DFT results

| formula | system | theory | remark | transition level above valence band (+1/0) [eV] | transition level below conduction band (+1/0) [eV] |
|---|---|---|---|---|---|
| Al<sub>3</sub>NO<sub>3</sub> glass | point defect La<sub>Al</sub>, site average | HSE | this method failed its lab check in oxides; a learned potential made the glass; the carrier often lies away from the defect | 0.86 | 3.71 |
| WO<sub>3</sub> glass | point defect Li<sub>i</sub>, site average | HSE | this method failed its lab check; a learned potential made the glass; the carrier often lies away from the defect | 3.33 | 0.44 |